Simulation summary

According to HSE06, SrAg₂BiF₈ (P1̄) has a calculated band gap of 0.1 eV.

According to r²SCAN+U, MnTi2NbO8 (Cmmm) has a mean Bader basin volume (Mn) of 7.7 Å³, a mean Bader basin volume (Ti) of 6.9 Å³, a mean Bader basin volume (Nb) of 8.9 Å³ and a mean Bader basin volume (O) of 12.5 Å³.

At the r2SCAN level, Sr₂Pt₂Ga (Immm) shows a volume of 24 Å³ per atom.

At the r2SCAN level, RbAu₂Tl₂ (C2/m) shows an electrons per atom (filled shells, Rb 4p) of 6.0, a band centre from the Fermi level (filled shells, Rb 4p) of -12.31 eV, an electrons per atom (filled shells, Au 5d) of 9.7, a band centre from the Fermi level (filled shells, Au 5d) of -4.31 eV, an electrons per atom (filled shells, Tl 6s) of 1.7 and a band centre from the Fermi level (filled shells, Tl 6s) of -6.22 eV.

According to r2SCAN, CaRhAs2 (Cmcm) has an interband ε2 (0.5 eV) of 68, an interband ε2 (0.75 eV) of 38, an interband ε2 (1 eV) of 25, an interband ε2 (1.25 eV) of 15, an interband ε2 (1.5 eV) of 13 and an interband ε2 (2 eV) of 12.

According to r2SCAN, ordered Mg₀.₅Zn₂.₅Pt (Immm) has an electrons per atom (filled shells, Pt 5d) of 9.4, a band centre from the Fermi level (filled shells, Pt 5d) of -3.68 eV, an electrons per atom (filled shells, Zn 3d) of 10 and a band centre from the Fermi level (filled shells, Zn 3d) of -7.60 eV.

At the r2SCAN level, Pd2Ag5Au4 (P2/m) shows an absorption of a small sphere in water (400 to 700 nm) of 24 μm²/μm³ and an absorption of a small sphere in water (700 to 1350 nm) of 4.6 μm²/μm³.

At the r²SCAN+rVV10 level, KZnAs (P6̄m2) shows an electron mass (in the ab plane) of 0.072 m_e and an electron mass (along c) of 0.34 m_e.

At the HSE06 level, Li₃U₂PuS₆ (C2/m) shows a calculated least direct gap of 0.21 eV.

According to r²SCAN+U, La₄Mo₂O₁₁ (P4₂/n) has an elastic constant (C11) of 223 GPa, an elastic constant (C12) of 79.8 GPa, an elastic constant (C13) of 93.4 GPa, an elastic constant (C33) of 218 GPa, an elastic constant (C44) of 57.6 GPa and an elastic constant (C66) of 49.9 GPa.

At the r2SCAN level, B2 YPd shows a unscreened plasma energy of free electrons of 6.53 eV, a lowest plasmon of 11.13 eV, a plasmonic quality −ε1/ε2 at 633 nm of 0.73, a sunlight absorbed by an opaque piece of 39 %, a daylight through a 10 nm film of 49 % and a mean interband ε2 from 800 to 2500 nm of 5.6.

According to r2SCAN, Sr2Au4Zn3Bi (P-4m2) has an electrons per atom (filled shells, Bi 6p) of 4.1 and a band centre from the Fermi level (filled shells, Bi 6p) of -3.13 eV.